Simulation summary

| compound | symmetry | functional | mean atomic volume [Å^3/atom] |
|---|---|---|---|
| Mg2CdS3 | Cc | r2SCAN+rVV10 | 23.3 |